[rev-vdW-DF2] solid Ga2(dmap)2(Me)4, hypothetical molecular crystal built by substitution in the In analogue's structure, P21/c, 4 f.u. in the primitive cell, crystallographic disorder replaced by an ordered arrangement: shortest intermolecular Ga-C contact = 4.28 Å
[rev-vdW-DF2] solid Ga2(C6H12NO)2(Me)4 (C6H12NO has SMILES CC([O-])=NC(C)(C)C), molecular crystal, space group P-1, hypothetical packing copied from the Al analogue: shortest intermolecular Ga-C contact = 4.03 Å